orthorhombic In2NiSc2Sn4(100) slab [Cmmm], 4.2 Å film; r²SCAN; work function Φ: 4.28 eV
LaAt3, Se substituting for At (2-fold site) in a sheet, 1 in 24; r²SCAN (remark: doubtful); work function Φ: 5.72 eV
Co3Si [I4/mcm], (101) surface, 8.0 Å film; HSEsol (remark: doubtful); work function Φ: 5.01 eV
tetragonal MgPt8(110) slab [I4/mmm], 5.9 Å film; r²SCAN; work function Φ: 5.51 eV
orthorhombic Al5AuPtSr(100) slab [Imm2], 6.2 Å film; PBEsol; work function Φ: 4.02 eV
tetragonal Mg2N2Zn(100) slab [I4/mmm], 4.7 Å film; r²SCAN; work function Φ: 3.89 eV
HfZrMo [I4mm], (100) surface, 6.7 Å film; PBEsol (remark: doubtful: the cells may differ in a second way, such as a distortion that only some of them made, so their differences needn't come from the stated change); work function Φ: 3.61 eV
ThCr2Si2-type RbCo2Se2 [I4/mmm], (100) surface, 7.6 Å film; HSE06 (remark: doubtful); work function Φ: 3.70 eV
Hf3AuCu2Zn3 [P-62m], (10-10) surface, 12.0 Å film; BEEF-vdW; work function Φ: 4.04 eV
orthorhombic Ge4HfSc(010) slab [Amm2], 5.7 Å film; r²SCAN+SOC (remark: doubtful: the cells may differ in a second way, such as a distortion that only some of them made, so their differences needn't come from the stated change); work function Φ: 4.46 eV
tetragonal Ag2Si2Yb(100) slab [I4/mmm], 8.3 Å film; PBEsol; work function Φ: 4.12 eV
hexagonal Al4MgSr(10-10) slab [P6/mmm], 4.0 Å film; r²SCAN; work function Φ: 4.42 eV
Y2Cr2CSi2 [C2/m], (100) surface, 8.5 Å film; optPBE-vdW; work function Φ: 3.82 eV
SrN [C2/m], (010) surface, 9.3 Å film; PBEsol; work function Φ: 2.09 eV
rhombohedral BaPdZn2(11-20) slab [R3m], 8.8 Å film; rev-vdW-DF2; work function Φ: 3.13 eV
tetragonal CuNi2Ru(110) slab [P4/mmm], 5.4 Å film; LDA; work function Φ: 4.91 eV
hexagonal Cu3Ge2Sc3Si(10-10) slab [P-62m], 5.6 Å film; r²SCAN; work function Φ: 3.32 eV
tetragonal CoPTa4(101) slab [P4/mcc], 5.7 Å film; BEEF-vdW; work function Φ: 4.34 eV
tetragonal CuSn4(100) slab [P4/nbm], 9.4 Å film; PBEsol; work function Φ: 4.29 eV
tetragonal N4NbTa2Zr(110) slab [P4mm], 8.8 Å film; r²SCAN+D3(BJ)-ATM+SOC; work function Φ: 2.61 eV
tetragonal AuNi(001) slab [P4/nmm], 6.9 Å film; PBEsol; work function Φ: 5.14 eV
tetragonal AgCa5Pd4(101) slab [P4/mmm], 10.3 Å film; r²SCAN; work function Φ: 3.32 eV
MgNiSi [P4/nmm], (100) surface, 5.8 Å film; PBEsol; work function Φ: 4.42 eV
HgSb2, (110) film, about 10 Å thick, with Bi for the outermost Sb; HSE06 (remark: doubtful: this k-mesh is coarse for a metal); work function Φ: 4.11 eV